{"formula": "Mo2N", "sg": "I41/amd", "xc": "OFR2", "spin magnetic moment of Mo [μB]": 0.00}
{"formula": "cubic Mo3Sb7", "sg": "Im-3m", "xc": "rev-vdW-DF2", "spin magnetic moment of Mo [μB]": 0.00}
{"formula": "monoclinic Mo2S3", "sg": "P21/m", "xc": "DFT (PBEsol)", "spin magnetic moment of Mo [μB]": 0.00}
{"formula": "cubic Mo4GaS8", "xc": "r2SCAN0", "spin magnetic moment of Mo [μB]": 0.23}
{"formula": "delta-MoN", "sg": "P63mc", "xc": "vdW-DF3-opt2", "spin magnetic moment of Mo [μB]": 0.00}
{"formula": "hexagonal Mo5Ge3", "sg": "P63/mcm", "xc": "BEEF-vdW", "spin magnetic moment of Mo [μB]": 0.00}
{"formula": "red bronze Mo3KO9", "xc": "DFT (r2SCAN)", "spin magnetic moment of Mo [μB]": 0.00}